First-principles data

Fe6GaGe (P-6m2)
functional: MS2
N(E) within ~0.4 eV of E<sub>F</sub>: 0.628 states/eV per atom
spin polarisation near the Fermi level: -19.76 %
max. atomic spin moment m<sub>s</sub>: 2.342 μ_B